First-principles data

DFT-r2SCAN predicts that LaRu₂Si (space group #63) has an energy of formation of -0.65 eV per atom.